- interstitial H in amorphous InGaZnO4 of low density (5.24 g/cm³), 168-atom sample no. 6: HSE06 (relaxed in HSE06) + transition-state theory with r2SCAN prefactors (remark: a learned potential made the glass; the activation energy is too high, to judge by measurements) log10(D [cm²/s]) (q = +1, T = 100 °C) -20.9, log10(D [cm²/s]) (q = +1, T = 200 °C) -16.8, log10(D [cm²/s]) (q = +1, T = 300 °C) -14.1, log10(D [cm²/s]) (q = +1, T = 400 °C) -12.2
- oxygen vacancy in amorphous In–Ga–Zn–O (In:Ga:Zn = 1:1:2), 162-atom sample no. 3: HSE06 + transition-state theory with r2SCAN prefactors (remark: a learned potential made the glass; not checked against measurements) log10 of the defect diffusion coefficient in cm²/s at 100 °C, with the Fermi level at the CBM and trapping at charge 0 -20.6, log10 of the defect diffusion coefficient in cm²/s at 200 °C, with the Fermi level at the CBM and trapping at charge 0 -16.2, log10 of the defect diffusion coefficient in cm²/s at 300 °C, with the Fermi level at the CBM and trapping at charge 0 -13.3, log10 of the defect diffusion coefficient in cm²/s at 400 °C, with the Fermi level at the CBM and trapping at charge 0 -11.4